Computed values

DFT-r2SCAN predicts that P bound to the Si vacancy in NbSi2 in P6222 (P coordination: 5 Nb + 7 Si) (remark: rough, from a coarse k-mesh) has a defect relaxation volume of -1.4 Å^3.